Calculated properties

Mo4WRu3 (space group P4/mmm) | DFT-HSE06 | density of states within about 0.2 eV of the Fermi energy 0.871 states/eV per atom
Ti₄RhAg (space group P4/mmm) | rev-vdW-DF2 | density of states within about 0.2 eV of the Fermi energy 0.604 states/eV per atom
AgCuZnAl (space group F-43m) | DFT-PBEsol | density of states within about 0.2 eV of the Fermi energy 0.178 states/eV per atom | average band velocity magnitude at E_F 14.50 10⁵ m/s
Lu₂PdAg (space group P4/mmm), uniaxial strain ε = +1.5% along [110] | DFT-r2SCAN (remark: doubtful) | density of states within about 0.2 eV of the Fermi energy 0.535 states/eV per atom | average band velocity magnitude at E_F 6.992 10⁵ m/s
LaZrCo₂Sn₂ (space group P3̄m1), lattice parameters set to LaZrCo₂Ge₂ values | DFT-HSE06 | density of states within about 0.2 eV of the Fermi energy 0.433 states/eV per atom
MnSnTaS₆ (space group P3m1) | DFT-HSE06 | density of states within about 0.2 eV of the Fermi energy 0.228 states/eV per atom | spin polarization near the Fermi level 33.57 % | highest spin magnetic moment among all atomic sites 3.557 μ_B
NiAs-type PtSn (space group P6₃/mmc), -0.75% biaxial strain parallel to (0001) | DFT (LDA) | density of states within about 0.2 eV of the Fermi energy 0.378 states/eV per atom | average band velocity magnitude at E_F 9.424 10⁵ m/s
La2Rh4CuNiB2 (space group I4/mmm) | DFT-r2SCAN | density of states within about 0.2 eV of the Fermi energy 0.466 states/eV per atom